Calculated properties

B4 ZnO, Zn vacancy (V_Zn), charge +1, spin 3/2, about C3v symmetry, nucleus: Zn with 4 O at 1.91 to 2.00 Å, 3.29 Å from the atom with the most spin, mean of 3 alike; DD-PBE0 on HSE06 geometries (remark: the isotropic part lacks core polarization); ⁶⁷Zn Fermi contact parameter a -1.89 MHz; ⁶⁷Zn anisotropic hyperfine constant b (A∥ = a + 2b) -0.18 MHz